At the DFT-r2SCAN level, cubic PbVO3 [Pm-3m] shows a Curie temperature of 328 K.
At the DFT-r2SCAN level, hexagonal Hf3Fe2Zn3 [P-62m] shows a Curie temperature of 638 K, a spin wave stiffness of 548 meV Å² and an exchange stiffness of 5.4 pJ/m.
According to r2SCAN+U, rhombohedral Sr2Eu(AsO4)2 [R-3m] has a Curie temperature of 0.44 K, a mean field temperature of 0.64 K, a Curie Weiss temperature of 0.64 K, a magnon bandwidth of 0.069 meV, a spin wave stiffness of 0.21 meV Å² and an exchange stiffness of 0.00 pJ/m.
According to DFT-r2SCAN, orthorhombic Y2Si [Pnma] has a Curie temperature of 591 K, a mean field temperature of 967 K and a Curie Weiss temperature of 958 K.
At the DFT-r2SCAN level, HfTi [Cmcm] shows a Curie temperature of 25 K.
According to r2SCAN+U, cubic NaEuAlH6 [F-43m] has a Curie temperature of 15 K, a mean field temperature of 19 K, a Curie Weiss temperature of 19 K, a magnon bandwidth of 1.9 meV, a spin wave stiffness of 6.2 meV Å² and an exchange stiffness of 0.18 pJ/m.
At the DFT-r2SCAN level, monoclinic BaSc(AsO4)2 [C2/m] shows a Curie temperature of 91 K, a spin wave stiffness of 356 meV Å² and an exchange stiffness of 0.76 pJ/m.
According to r2SCAN+U, Eu3Si2S8 [R-3c] has a Curie temperature of 19 K, a mean field temperature of 24 K, a Curie Weiss temperature of 24 K, a magnon bandwidth of 2.7 meV, a spin wave stiffness of 9.6 meV Å² and an exchange stiffness of 0.24 pJ/m.